First-principles data

When a free-standing 2D crystal of monoclinic In₃Ga₃Se₄Te₂ in Cm (2 layers) is calculated with revPBE+D3(BJ) (remark: doubtful), the electron affinity is 4.08 eV. When the (110) face of antifluorite K₂O (11.2 Å film) is calculated with PBE, the electron affinity is 1.43 eV.